DFT results

At the PBE0-D3(BJ)/SMD//B3LYP-D4 level, the aqueous cleavage of the Ge-H bond of GeH(GeH3)2-H (a cluster model of germanium) by HO2⁻ (keeping its O-O bond) (3 further explicit waters, etchant at 1 mol/L, an alternative to the lowest path found, direct path with no adduct) (remark: this method missed its lab check; ωB97M-V's barriers for Ge and SiGe are far above those from measured etch rates) shows a Gibbs free energy barrier at 25 °C (largest rise from the reactants or any preceding minimum) of 126.3 kJ/mol.

At the r2SCAN+rVV10 level, a free-standing (111) film of 5 cation layers cut from monoclinic (P21/c) Hf0.5Zr0.5O2 (Hf and Zr in alternate planes, with 4 × (O added as a peroxide) on each face per 49 Å² cell) (remark: not checked against measurements) shows a ⟨M–O⟩ bond length of 3-coordinated O at the lower-vacuum-level termination of 2.06 Å, a ⟨q$_{Bader}$⟩ of O bound to 3 cations at the lower-E$_{vac}$ surface of -1.28 e, a ⟨M–O⟩ bond length of 4-coordinated O at the lower-vacuum-level termination of 2.24 Å, a ⟨q$_{Bader}$⟩ of O bound to 4 cations at the lower-E$_{vac}$ surface of -1.34 e, a mean bond length of peroxide O bound to 1 cation (at the face with the lower vacuum level) of 2.05 Å and a mean Bader charge of peroxide O bound to 1 cation (at the face with the lower vacuum level) of -0.56 e.

At the r2SCAN on r2SCAN+rVV10 geometries level, a surface Hf atom (bonded to 6 O, and to N of the adsorbate; 1.4 Å below the adsorbate-free surface's top heavy atom; one of 2 alike) beside intact adsorbed N2H4 on clean monoclinic HfO$_2$(-111) surface (coverage 0.76 per nm²) shows a ground-state q$_{Bader}$(Hf) of 2.62 e, a q$_{Bader}$(Hf) with the core hole (hole charge included) of 2.75 e and a full span of initial-state Hf 4f7/2 XPS shifts within the set of like atoms (highest − lowest) of 0.08 eV.

At the RPBE level, Cd on Pt's site in Pt (space group Fm-3m) (remark: the same calculation in PBEsol missed its lab check) shows a triply degenerate eigenvalue of the elastic dipole tensor (> 0 for dilatation of the crystal) of 4.8 eV.

At the r²SCAN level, an O atom (bonded to 2 Hf at 2.03 to 2.16 Å and 2 W at 2.17 Å; 1.6 Å into the amorphous HfO2 from the electrode's outer plane) in a stack of amorphous HfO2 between W(110) electrodes (remark: one small model of the interface; the stack has a lower, rebuilt form) shows a q$_{Bader}$(O) in the ground state of -1.30 e and an electron gain on the core-hole atom in bands within about 1 eV of the Fermi level of -0.06.

According to r2SCAN+rVV10//rev-vdW-DF2, atomic Br adsorbed on Si-terminated ZrSi2(021) (axes c < a < b) (remark: the same calculation in rev-vdW-DF2 missed its lab check on binding energies) has an adsorption free energy in the harmonic approximation at 200 °C and 10 Pa of -2.60 eV, an adsorption free energy in the harmonic approximation at 300 °C and 10 Pa of -2.39 eV and an adsorption free energy in the harmonic approximation at 400 °C and 10 Pa of -2.19 eV.

According to rev-vdW-DF2 on r2SCAN+rVV10 geometries, the reaction Si-C + HF → Si-F + H-C of one molecule with one Si-C bond in hydrogenated amorphous silicon carbon nitride (SiCN:H) with 21 at.% H (model composition Si$_{46}$N$_{32}$C$_{26}$H$_{28}$) (at one 1.91 Å bond picked for a low product, with the attacked Si bonded to 2 N and 2 C, and the leaving C to 1 H and 3 Si at angles of 84°, 114° and 122° to the bond) (remark: not checked against measurements; the glass is a bond-switching model; this glass's gap and easiest reactions may be those of defects) has an insertion energy of the intact molecule from the gas phase to a site beside the bond in the empty glass of -0.62 eV.

According to HSE, the Al$_\text{Si}$–Ge$_\text{Si}$ pair in α-quartz SiO$_2$ (space group P3$_2$21) (charge 0, spin 1/2, about C1 symmetry, nucleus: O with 1 Si at 1.60 Å and 1 Al at 1.71 Å, 2.63 Å from the atom with the most spin) (remark: HSE06, which gave the structure, may spread the hole too far; the sign means little, as η is near 1) has an electric quadrupole interaction constant eQV_zz/h of O-17 of 3.12 MHz and a η$_{EFG}$ of 0.97.